[r²SCAN-D4/SMD//B3LYP-D4] aqueous cleavage of the Si-N bond of SiCl(OH)2-NHSiH3 (a cluster model of nitride with leftover Cl) by F⁻ with NH4⁺, 3 extra explicit H2O, [preassociated etchant] = 1 M, associative mechanism (remark: this method missed its lab check; the change with temperature is unreliable; ωB97M-V's Si-N barriers are far below those from measured etch rates): log10 of the Eyring rate constant per bond (s⁻¹) at 80 °C and 1 M preassociated etchant = 5.4
[LC-ωPBE-D3(BJ)/SMD//B3LYP-D4] aqueous reaction SiF2NH(SiH2NH)3 (ring cluster model of silicon nitride) + H3O⁺ with acid hydrolysis of the Si–N bond at SiF2-NH, with 3 extra explicit water molecules and 1 M etchant, via an associative route (remark: this method missed its lab check; the change with temperature is unreliable; ωB97M-V's Si-N barriers are far below those from measured etch rates): log10 of the Eyring rate constant per bond (s⁻¹) at 80 °C and 1 M etchant = 3.5, log10 of the Eyring rate constant per bond (s⁻¹) at 160 °C and 1 M etchant = 3.6
[PBE0-D3(BJ)/SMD//B3LYP-D4] aqueous-phase scission of the niobium–oxygen bond in NbO(OH)2-ONbO(OH)2 (a molecular model for Nb2O5) by the F⁻ ion, 3 extra explicit H2O, [etchant] = 1 M, incoming ligand coordinates to the metal first (remark: this method missed its lab check; the change with temperature is unreliable; rough, as its top isn't a saddle; the metal has fewer neighbors than in many solids, so may react far more easily than its film; the metal may hold too few waters; ωB97M-V's barriers on metals are below measured ones; forms with a further bridge, which can be much lower, were left out): log10 of the Eyring rate constant per bond (s⁻¹) at 80 °C and 1 M etchant = 7.4
[r²SCAN-D4/SMD//B3LYP-D4] the aqueous cleavage of the Sn-O bond of SnF3-OSn(OH)3 (a cluster model of SnO2) by H2O2 (keeping its O-O bond), 3 further explicit waters, etchant at 1 mol/L, a path on which the metal first binds the new group (remark: this method missed its lab check; the change with temperature is unreliable; the metal has fewer neighbors than in many solids, so may react far more easily than its film; the metal may hold too few waters; ωB97M-V's barriers on metals are below measured ones; forms with a further bridge, which can be much lower, were left out): log10 of the Eyring rate constant per bond (s⁻¹) at 80 °C and 1 M etchant = 4.1
[ωB97M-V/C-PCM//B3LYP-D4] the aqueous cleavage of the Si-H bond of SiH(SiH3)F-H (a cluster model of silicon) by HF, 3 further explicit waters, etchant at 1 mol/L, associative path (remark: this method missed its lab check; the change with temperature is unreliable): log10 of the Eyring rate constant per bond (s⁻¹) at 80 °C and 1 M etchant = 1.9
[r²SCAN-D4/SMD//B3LYP-D4] the aqueous cleavage of the Si-N bond of Si(NHSiH3)(NH2)2-NH2 (a cluster model of silicon nitride) by HF, 3 further explicit waters, etchant at 1 mol/L, associative path (remark: this method missed its lab check; the change with temperature is unreliable; ωB97M-V's Si-N barriers are far below those from measured etch rates): log10 of the Eyring rate constant per bond (s⁻¹) at 80 °C and 1 M etchant = 9.7
[PBE0-D3(BJ)/SMD//B3LYP-D4] reaction in which H2O2 in water oxidizes the gallium–phosphorus bond of the GaP model cluster Ga(OH)2(H2O)-PH2, with 4 extra water molecules treated explicitly, 1 mol L⁻¹ etchant, oxidation via a multistep mechanism (remark: this method missed its lab check; the change with temperature is unreliable; the metal has fewer neighbors than in many solids, so may react far more easily than its film; the metal may hold too few waters; ωB97M-V's barriers on metals are below measured ones): log10 of the Eyring rate constant per bond (s⁻¹) at 80 °C and 1 M etchant = -1.1
[PBE0-D3(BJ)/SMD//B3LYP-D4] reaction in which H2O2 in water oxidizes the indium–phosphorus bond of the InP model cluster In(OH)2(H2O)-PH2, with 3 extra water molecules treated explicitly, 1 mol L⁻¹ etchant, oxidation via a multistep mechanism (remark: this method missed its lab check; the change with temperature is unreliable; B3LYP-D4 and ωB97M-V disagree, so the saddle may be misplaced; the metal has fewer neighbors than in many solids, so may react far more easily than its film; the metal may hold too few waters; ωB97M-V's barriers on metals are below measured ones): log10 of the Eyring rate constant per bond (s⁻¹) at 80 °C and 1 M etchant = -2.5
[ωB97M-V/C-PCM//B3LYP-D4] cleavage of the Ge–Ge bond in Ge(GeH3)(OH)2-GeH3 (Ge cluster model) by HF in aqueous solution, with 6 extra explicit water molecules and 1 M etchant, via an associative route (remark: this method missed its lab check; the change with temperature is unreliable; ωB97M-V's barriers for Ge and SiGe are far above those from measured etch rates): log10 of the Eyring rate constant per bond (s⁻¹) at 80 °C and 1 M etchant = -8.3
[LC-ωPBE-D3(BJ)/SMD//B3LYP-D4] Ge-Ge bond cleavage in Ge(GeH3)2F-GeH3 (a cluster model of germanium) by OH⁻ in aqueous solution, with 3 extra explicit water molecules and 1 M etchant, via an associative route (remark: this method missed its lab check; the change with temperature is unreliable; ωB97M-V's barriers for Ge and SiGe are far above those from measured etch rates): log10 of the Eyring rate constant per bond (s⁻¹) at 80 °C and 1 M etchant = -2.6
[LC-ωPBE-D3(BJ)/SMD//B3LYP-D4] aqueous In(OH)2(H2O)-AsH2 + HF reaction (In–As cleavage, InAs cluster model), 6 extra explicit H2O, [etchant] = 1 M, incoming ligand coordinates to the metal first (remark: this method missed its lab check; the change with temperature is unreliable; the metal has fewer neighbors than in many solids, so may react far more easily than its film; the metal may hold too few waters; ωB97M-V's barriers on metals are below measured ones): log10 of the Eyring rate constant per bond (s⁻¹) at 80 °C and 1 M etchant = 2.0
[PBE0-D3(BJ)/SMD//B3LYP-D4] aqueous AlCl2(H2O)-SbH2 + H3PO4 reaction (Al–Sb cleavage, AlSb cluster model), 3 extra explicit H2O, [etchant] = 1 M, incoming ligand coordinates to the metal first (remark: this method missed its lab check; the change with temperature is unreliable; the metal has fewer neighbors than in many solids, so may react far more easily than its film; the metal may hold too few waters; ωB97M-V's barriers on metals are below measured ones): log10 of the Eyring rate constant per bond (s⁻¹) at 80 °C and 1 M etchant = 6.0, log10 of the Eyring rate constant per bond (s⁻¹) at 160 °C and 1 M etchant = 6.9
[LC-ωPBE-D3(BJ)/SMD//B3LYP-D4] cleavage of the In-O bond in In(OH)2(H2O)-OSi(OH)3 (a model cluster for In silicate) by aqueous HCl, 1 M pre-complexed etchant, +3 explicit H2O, new metal-ligand bond forms first (remark: this method missed its lab check; the change with temperature is unreliable; the metal has fewer neighbors than in many solids, so may react far more easily than its film; the metal may hold too few waters; ωB97M-V's barriers on metals are below measured ones; forms with a further bridge, which can be much lower, were left out): log10 of the Eyring rate constant per bond (s⁻¹) at 80 °C and 1 M preassociated etchant = 8.4
[r²SCAN-D4/SMD//B3LYP-D4] aqueous cleavage of the Si-O bond of Si(OH)3-OAs(OH)2 (a cluster model of arsenic-doped oxide) by HF with H3PO4, 3 extra explicit H2O, [preassociated etchant] = 1 M, associative mechanism (remark: this method missed its lab check; the change with temperature is unreliable): log10 of the Eyring rate constant per bond (s⁻¹) at 80 °C and 1 M preassociated etchant = 5.1, log10 of the Eyring rate constant per bond (s⁻¹) at 160 °C and 1 M preassociated etchant = 4.3
[PBE0-D3(BJ)/SMD//B3LYP-D4] the aqueous cleavage of the Ti-O bond of Ti(OSiH3)2(OH)-OSiH3 (a cluster model of a silicate of Ti) by F⁻, 3 further explicit waters, etchant at 1 mol/L, a path on which the metal first binds the new group (remark: this method missed its lab check; the change with temperature is unreliable; the metal has fewer neighbors than in many solids, so may react far more easily than its film; the metal may hold too few waters; ωB97M-V's barriers on metals are below measured ones; forms with a further bridge, which can be much lower, were left out): log10 of the Eyring rate constant per bond (s⁻¹) at 80 °C and 1 M etchant = 5.9
[PBE0-D3(BJ)/SMD//B3LYP-D4] In–N bond cleavage by aqueous H3PO4 in [In(OH)3–NH2]⁻ (a cluster model of InN in alkaline solution), 3 extra explicit H2O, [etchant] = 1 M, incoming ligand coordinates to the metal first (remark: this method missed its lab check; the change with temperature is unreliable; the metal has fewer neighbors than in many solids, so may react far more easily than its film; the metal may hold too few waters; ωB97M-V's barriers on metals are below measured ones): log10 of the Eyring rate constant per bond (s⁻¹) at 80 °C and 1 M etchant = 5.3, log10 of the Eyring rate constant per bond (s⁻¹) at 160 °C and 1 M etchant = 6.7
[PBE0-D3(BJ)/SMD//B3LYP-D4] the aqueous cleavage of the Si-Ge bond of Si(OH)2-Ge on an edge of a ten-atom cage cut from silicon and capped with H, as on a (100) face, with Si elsewhere (a cluster model of SiGe) by F⁻, 3 further explicit waters, etchant at 1 mol/L, associative path (remark: this method missed its lab check; the change with temperature is unreliable; ωB97M-V's barriers for Ge and SiGe are far above those from measured etch rates): log10 of the Eyring rate constant per bond (s⁻¹) at 80 °C and 1 M etchant = 4.9
[PBE0-D3(BJ)/SMD//B3LYP-D4] cleavage of the B–O bond in the borosilicate glass model cluster BF2–OSi(OH)3 by aqueous F⁻, with 3 extra explicit water molecules and 1 M etchant, via an associative route (remark: this method missed its lab check; the change with temperature is unreliable; the vibrations don't confirm a saddle): log10 of the Eyring rate constant per bond (s⁻¹) at 80 °C and 1 M etchant = -1.0
[PBE0-D3(BJ)/SMD//B3LYP-D4] Mo–O bond cleavage in MoO2(OH)-OMoO2OH (MoO3 cluster model) by HO2⁻ in aqueous solution with the anion's O–O bond left intact, 3 extra explicit H2O, [etchant] = 1 M, incoming ligand coordinates to the metal first (remark: this method missed its lab check; the change with temperature is unreliable; the metal has fewer neighbors than in many solids, so may react far more easily than its film; the metal may hold too few waters; ωB97M-V's barriers on metals are below measured ones; forms with a further bridge, which can be much lower, were left out): log10 of the Eyring rate constant per bond (s⁻¹) at 80 °C and 1 M etchant = 2.4
[r²SCAN-D4/SMD//B3LYP-D4] aqueous oxidation of the Si-H bond of Si-H on the dimer of a nine-atom cage cut from Si(100) and capped with H (a cluster model of silicon) by peracetic acid, extra explicit H2O: 3, etchant: 1 mol/L, mechanism: one-step oxidation (remark: this method missed its lab check; the change with temperature is unreliable; another saddle is lower in this method): log10 of the Eyring rate constant per bond (s⁻¹) at 80 °C and 1 M etchant = -1.4
[PBE0-D3(BJ)/SMD//B3LYP-D4] aqueous cleavage of the Zn-O bond of Zn(OH)(H2O)2-OZn(OH)(H2O)2 (a cluster model of an oxide of In, Ga, Zn or Sn, such as IGZO or ITO) by acetic acid, 3 extra explicit H2O, [etchant] = 1 M, incoming ligand coordinates to the metal first (remark: this method missed its lab check; the metal has fewer neighbors than in many solids, so may react far more easily than its film; the metal may hold too few waters; ωB97M-V's barriers on metals are below measured ones; forms with a further bridge, which can be much lower, were left out): log10 of the Eyring rate constant per bond (s⁻¹) at 25 °C and 1 M etchant = 9.0
[ωB97M-V/C-PCM//B3LYP-D4] the aqueous cleavage of the Si-Si bond of SiHF2-SiH3 (a cluster model of silicon) by acid hydrolysis with H3O⁺, 3 further explicit waters, etchant at 1 mol/L, associative path (remark: this method missed its lab check; the change with temperature is unreliable; probably too high, as the hydronium must stay beside the bond): log10 of the Eyring rate constant per bond (s⁻¹) at 80 °C and 1 M etchant = -15.8, log10 of the Eyring rate constant per bond (s⁻¹) at 160 °C and 1 M etchant = -12.4
[PBE0-D3(BJ)/SMD//B3LYP-D4] Si(CH3)2(NH2)-NHSiH3 + HF2⁻ + NH4⁺ reaction (aqueous, Si-N cleavage, SiCN cluster model), 3 extra explicit H2O, [preassociated etchant] = 1 M, associative mechanism (remark: this method missed its lab check; the change with temperature is unreliable; probably overstates the barrier, as another protonated group would leave first; ωB97M-V's Si-N barriers are far below those from measured etch rates): log10 of the Eyring rate constant per bond (s⁻¹) at 80 °C and 1 M preassociated etchant = 6.9
[ωB97M-V/C-PCM//B3LYP-D4] the aqueous cleavage of the Si-Si bond of SiH2(SiH3)-SiH3 (a cluster model of silicon) by OH⁻, 6 further explicit waters, etchant at 1 mol/L, associative path (remark: this method missed its lab check; the change with temperature is unreliable): log10 of the Eyring rate constant per bond (s⁻¹) at 80 °C and 1 M etchant = 3.0